Computed values

When dissociative electron attachment to gas-phase TaCl₂Br yielding TaCl₂⁻ + Br is calculated with r2SCAN-D4//ωB97X-D3(BJ) (remark: not checked against measurements; a ground state's spin is unsure), the thermodynamic threshold energy at 0 K is 2.96 eV.
When the gas-phase ion-pair formation e⁻ + WCl5(NHMe) → WCl5⁻ + NHMe⁺ (rearranged) + e⁻ is calculated with ωB97M-V//ωB97X-D3(BJ) (remark: not checked against measurements; far from the other functionals), the thermodynamic threshold energy at 0 K is 4.40 eV.
We ran ωB97M-V//ωB97X-D3(BJ) on the gas-phase dissociative electron attachment e⁻ + MoMe → Mo⁻ + CH3 (remark: not checked against measurements) and found that its thermodynamic threshold energy at 0 K is 1.46 eV.
When the gas-phase dissociative ionization e⁻ + SiMe3(OCH2CF3) → SiMe3⁺ + OCH2CF3 + 2 e⁻ is calculated with PBE0-D3(BJ)//ωB97X-D3(BJ) (remark: not checked against measurements), the thermodynamic threshold energy at 0 K is 11.09 eV.
We ran PBE0-D3(BJ)//ωB97X-D3(BJ) on the gas-phase ion-pair formation e⁻ + ReO2F3 → ReOF3⁺ + O⁻ + e⁻ (remark: not checked against measurements) and found that its thermodynamic threshold energy at 0 K is 13.86 eV.
We ran B2GP-PLYP-D3(BJ)//ωB97X-D3(BJ) on the gas-phase ion-pair formation e⁻ + Al(CF3)3 → Al(CF3)2⁺ (rearranged) + CF3⁻ + e⁻ (remark: not checked against measurements) and found that its thermodynamic threshold energy at 0 K is 6.40 eV.
When the gas-phase dissociative ionization e⁻ + MgEt(OH) → Mg(OH) + C2H5⁺ + 2 e⁻ is calculated with r2SCAN-D4//ωB97X-D3(BJ) (remark: not checked against measurements), the thermodynamic threshold energy at 0 K is 10.38 eV.
When the gas-phase ion-pair formation e⁻ + MeOCH2CH2OMe → CH3OCHCH2OCH3⁺ + H⁻ + e⁻ (parent molecule: 1,2-dimethoxyethane) is calculated with ωB97M-V//ωB97X-D3(BJ) (remark: not checked against measurements), the thermodynamic threshold energy at 0 K is 9.51 eV.